Simulation summary

With HISS, we obtain for F at the O position adjacent to a H interstitial in alpha-aluminum oxide (spin magnetic moments of 0 and 1 μB in charge states +2 and +1, respectively, metastable in charge state +2) (remark: one charge is never the lowest (negative U); the pair isn't bound at some charges; such values missed their lab check) a lattice relaxation energy in charge state +2, starting from the relaxed structure of charge state +1 of 4.97 eV. With HSE06, we obtain for P at the Al position in 2H-aluminum nitride (net spin moment: 0 μB for charge +2, 1 μB for charge +1) (remark: one charge is never the lowest (negative U); such values missed their lab check) a lattice relaxation energy in charge state +2, starting from the relaxed structure of charge state +1 of 1.93 eV, a dimensionless Huang–Rhys coupling constant S for the defect relaxing in charge state +2 from its charge +1 geometry of 29, a ħω_eff, charge state q = +2, along the +2/+1 configuration coordinate of 64 meV, a ħω_eff, charge state q = +1, along the +2/+1 configuration coordinate of 58 meV and a PL FWHM (0 K, hole capture, initial charge +1) of 0.85 eV. Calculations on a H interstitial adjacent to the O self-interstitial in monoclinic hafnia [#14] (spin magnetic moments of 1 and 0 μB in charge states -2 and -3, respectively, metastable in charge state -3) with DD-r2SCAN (remark: one charge is never the lowest (negative U); the pair isn't bound at some charges; from an extrapolated curve; such values missed their lab check) yield a lattice relaxation energy in charge state -3, starting from the relaxed structure of charge state -2 of 3.79 eV. With HSE06, we obtain for C at the O position in bixbyite indium(III) oxide (net spin moment: 1 μB for charge +3, 0 μB for charge +2) (remark: it has rearranged away from the named sites; a lower state was found; one charge is never the lowest (negative U); such values missed their lab check) a lattice relaxation energy in charge state +3, starting from the relaxed structure of charge state +2 of 0.94 eV, a dimensionless Huang–Rhys coupling constant S for the defect relaxing in charge state +3 from its charge +2 geometry of 54, a ħω_eff, charge state q = +3, along the +3/+2 configuration coordinate of 14 meV and a ħω_eff, charge state q = +2, along the +3/+2 configuration coordinate of 17 meV. Calculations on a F interstitial adjacent to a H interstitial in wurtzite gallium(III) nitride [#186] (net spin moment: 0 μB for charge +2, 1 μB for charge +1) with HSE06 (remark: the same atoms are lower as another defect; it has rearranged away from the named sites; from an extrapolated curve; such values missed their lab check) yield a lattice relaxation energy in charge state +2, starting from the relaxed structure of charge state +1 of 2.73 eV and a lattice relaxation energy in charge state +1, starting from the relaxed structure of charge state +2 of 4.18 eV. With HSE06, we obtain for Bi on Si's site next to interstitial Cl in diamond cubic Si [Fd-3m] (net spin 0 μB at charge +2 and 1 μB at charge +1) (remark: one charge is never the lowest (negative U); the pair isn't bound at some charges; from an extrapolated curve; such values missed their lab check) a lattice relaxation energy in charge state +1, starting from the relaxed structure of charge state +2 of 0.13 eV and a dimensionless Huang–Rhys coupling constant S for the defect relaxing in charge state +1 from its charge +2 geometry of 9.4. With HSE06, we obtain for P at the O position in beta-gallium(III) oxide (O site surrounded by 4 Ga atoms averaging 2.01 Å away, m_tot(q = +5) = 0 μB, m_tot(q = +4) = 1 μB) (remark: it has rearranged away from the named sites; the same atoms are lower as another defect; one charge is never the lowest (negative U); an unsure charge correction; from an extrapolated curve; such values missed their lab check) a lattice relaxation energy in charge state +4, starting from the relaxed structure of charge state +5 of 1.81 eV and a dimensionless Huang–Rhys coupling constant S for the defect relaxing in charge state +4 from its charge +5 geometry of 48.